Sr2MgNSb [P4/mmm]; r2SCAN; volumetric mass density: 4.591 g/cm³; average nearest-neighbour interatomic distance: 2.606 Å; mean separation ⟨d⟩ between strontium and its 2 closest neighbors: 2.652 Å; mean separation ⟨d⟩ between magnesium and its 2 closest neighbors: 2.155 Å
Nd3SiN [Pm-3m]; PBEsol; V/N: 22 Å^3/atom
SiC3O8 [C2]; N12 (remark: doubtful: it includes the strain energy of another functional's geometry); mixing energy relative to SiO2 and CO2 in the P1 structure: 29.75 meV per atom
CdIn4P4Se [R3m], under +3.6% shear between [1-100] and [11-20]; HSE06 (remark: without LO-TO splitting); ω_max(Γ): 331 cm-1
MgSc3Cu2 [P4/mmm], on the lattice of MgSc3Ru2; OFR2; density of states within about 0.2 eV of the Fermi energy: 0.673 states/eV per atom
RhPt5 [Cmmm]; LDA (remark: doubtful: it includes the strain energy of another functional's geometry); formation energy: 0.0 eV atom⁻¹
La2Ga2TeSe3 [Pm]; optPBE-vdW; formation energy: -1.4 eV atom⁻¹
Mg2ZrPt3 [P4/mmm], on the lattice of Mg2TaPt3; HSE06; density of states within about 0.2 eV of the Fermi energy: 0.328 states/eV per atom